Simulation summary

[r2SCAN meta-GGA] Ga3Co2Y (P6/mmm): root-mean-square Fermi velocity = 2.16 10⁵ m/s, plasma frequency along a = 1.37 eV, plasma frequency along b = 1.37 eV, plasma frequency along c = 2.46 eV
[r2SCAN meta-GGA] ScRh2Sn2 (P4/nmm): root-mean-square Fermi velocity = 4.34 10⁵ m/s, plasma frequency along a = 4.09 eV, plasma frequency along b = 4.09 eV, plasma frequency along c = 3.41 eV
[r2SCAN meta-GGA] WSi (P2_13): root-mean-square Fermi velocity = 4.26 10⁵ m/s, plasma frequency along a = 4.12 eV, plasma frequency along b = 4.12 eV, plasma frequency along c = 4.12 eV
[r2SCAN meta-GGA] Ni3Ti4 (R-3): root-mean-square Fermi velocity = 1.71 10⁵ m/s, plasma frequency along a = 1.66 eV, plasma frequency along b = 1.66 eV, plasma frequency along c = 2.72 eV